DFT results

formula & system & theory & remark & in-plane surface stress τ in the direction of the 6.69 Å cell vector (positive in tension) [N/m] & surface stress perpendicular to the 6.69 Å cell edge (tensile positive) [N/m] & absolute shear surface stress along the 6.69 Å lattice vector [N/m] \\
\hline
a free-standing (-111) film of 5 cation layers cut from monoclinic (P21/c) HfO2 & 1×2 cell, bare & r2SCAN+rVV10 & not checked against measurements & 3.95 & 2.41 & 0.09 \\